First-principles data

pyridine adsorbed on fluorinated rutile TiO2(110), with 5.2 terminal F and 5.2 bridging F per nm², coverage 0.87 per nm², intact; r²SCAN+rVV10 (remark: not checked against measurements; depends on the slab's thickness; the surface is metastable, as it has a lower form); binding energy to the surface (negative if bound) -0.75 eV